With DFT-PBE, we obtain for Hf2S3Te in Ima2 an E_f of -1.4 eV/atom.
With DFT-PBEsol, we obtain for MgZnTe2 in R3m an E_f of -0.6 eV/atom.
Calculations on NbSiAs in P4/nmm with PET-OMat-S (machine-learned potential) yield an E_f of -0.6 eV/atom.
Calculations on LaIn3B4O12 in R32 with DFT-r2SCAN (remark: doubtful: it includes the strain energy of another functional's geometry) yield an E_f of -2.6 eV/atom.
Calculations on In2GaAl3N6 in Cm with DFT (LDA) (remark: doubtful: it includes the strain energy of another functional's geometry) yield an E_f of -1.0 eV/atom.
With rSCAN, we obtain for TaHfW2N4 in Cm (remark: doubtful: it includes the strain energy of another functional's geometry) an E_f of -1.0 eV/atom.
With DFT-PBEsol, we obtain for GaB2PAs2 in P3m1 an E_f of 0.0 eV/atom.
With rev-vdW-DF2, we obtain for In2Ga2Sb3As in R3m an E_f of -0.1 eV/atom.